initially bare monoclinic HfO2(-111), then modified (O replaced by 2 F: 5.3 per nm²), recoil ejection of HfF from the surface, kick along the outward normal to the group HfF as a whole, which has 3 Hf-O and 4 Hf-F bonds to the surface and whose Hf lies 1.86 Å below the highest atom, 1.31 nm² cell at 0 K by r²SCAN (remark: not checked against measurements) → unrelaxed binding energy of HfF (cost of removal as a neutral unit, all atoms fixed) 20.70 eV
(111)-oriented Si slab with one Si-H bond per top atom, to which 0.9 HF per nm² is then added, recoil ejection of F from the surface, primary knock-on atom F in the topmost position, 1 F–Si bond to the slab, directed along the normal toward vacuum, 1.15 nm² cell, 0 K by r²SCAN (remark: this method missed its lab check on differences between elements' cohesive energies) → ΔE for removal of neutral F to infinity (all atoms frozen) 5.83 eV